{"compound": "As₃Ga₄Sb", "space_group": "P4̄3m, cubic", "method": "r²SCAN", "G_VRH [GPa]": 43.26, "VRH Young's modulus [GPa]": 106.7, "c11 [GPa]": 107.5, "c12 [GPa]": 46.28, "c44 [GPa]": 54.53, "ν (Hill average)": 0.233}
{"compound": "IrO2", "space_group": "Pa-3", "system": "P substituting for O, 12.5% P", "method": "r²SCAN", "remark": "doubtful", "average DOS within approximately ±0.4 eV of the Fermi level [states/eV per atom]": 0.461}
{"compound": "w-BN", "space_group": "P6₃mc, hexagonal", "system": "(112̄0) surface, 6.4 Å slab", "expt.": "bulk BN (phase not stated): band gap 5.8 eV (298 K)", "method": "GLLB-SC", "theoretical E_gap [eV]": 6.39}
{"compound": "AlIn₂N₃", "space_group": "Cmc2₁, orthorhombic", "method": "PW91", "remark": "doubtful: it includes the strain energy of another functional's geometry", "enthalpy of formation [eV/atom]": -0.55}
{"compound": "Al₂AsGaSb₂", "space_group": "Cm, monoclinic", "system": "neutral Ga-on-Sb antisite defect, 30-atom cell, chemical potentials of the pure elements", "method": "PET-OMat-S+D3(BJ) (machine-learned potential)", "defect formation energy [eV]": 1.70}
{"compound": "bcc Fe", "space_group": "Im3̄m, cubic", "system": "neutral interstitial N atom, 32-atom cell, chemical potentials of the pure elements", "method": "GGA-PBEsol", "defect formation energy [eV]": 0.15}
{"compound": "Ga2Al2SbPAs2", "space_group": "Fmm2", "system": "neutral Ga vacancy, 32-atom cell, from the pure elements", "method": "SevenNet-l3i5 (machine-learned potential)", "defect formation energy [eV]": 2.03}
{"compound": "AlAs₃Ga₂", "space_group": "P3m1, trigonal", "system": "neutral missing As atom (next to 4 Ga), 24-atom cell, chemical potentials of the pure elements", "method": "GGA-PBE", "defect formation energy [eV]": 2.90}
{"compound": "orthorhombic MgN₂Si", "system": "(100) surface, 13.2 Å slab", "method": "PBE0@PBE", "electron affinity χ [eV]": 1.83}
{"compound": "GeO₄Sn", "space_group": "P4̄2₁m, tetragonal", "system": "(001) surface, 18.3 Å slab", "method": "GGA-PBEsol", "avg. NN distance r_NN [angstrom]": 1.933, "slab thickness d between the centres of the outermost atoms [angstrom]": 16.95, "minimum distance between any two atoms [angstrom]": 1.873}
{"compound": "O₄SiSn", "space_group": "I4̄, tetragonal", "system": "(100) surface, 8.0 Å slab", "method": "HSE", "electron affinity χ [eV]": 4.94}
{"compound": "rhombohedral perovskite AlLaO₃", "system": "(112̄0) surface, 10.7 Å slab", "method": "PBE+D3(BJ)", "VBM depth below vacuum [eV]": 6.23}
{"compound": "zinc-blende GaSb", "space_group": "F-43m", "system": "Sn substituting for Sb, 1 in 16", "method": "LDA", "theoretical energy of the lowest unoccupied state relative to the highest occupied state [eV]": 0.000}
{"compound": "O₄TaY", "space_group": "P2₁, monoclinic", "system": "(100) surface, 10.2 Å slab", "method": "GGA-PBEsol", "VBM depth below vacuum [eV]": 6.82}
{"compound": "Ag₂BaSe₄Ti", "space_group": "I222, orthorhombic", "system": "(010) surface, 3.7 Å slab", "method": "GGA-PBEsol", "VBM depth below vacuum [eV]": 5.59}
{"compound": "NiRu₃", "space_group": "Cmc2₁, orthorhombic", "system": "(110) surface, 4.5 Å slab", "method": "MACE-MPA-0 (machine-learned potential)", "surface energy [J m-2]": 2.71}